Task: estimate the HSE12s result for Sn2Si2CGe3 (Cmm2).
Answer: density of states within about 0.2 eV of the Fermi level 0.068 states/eV per atom

Q: What does HSE06+D3 give for CFN (I4mm) (at 2 GPa)?
A: The onset of strong absorption (10 per μm) is 8.998 eV, the reflectance at 589 nm is 3.866 %, the refractive index at 589 nm is 1.490, the extinction coefficient at 589 nm is 0.000, the refractive index at 193 nm is 1.640 and the extinction coefficient at 193 nm is 0.000.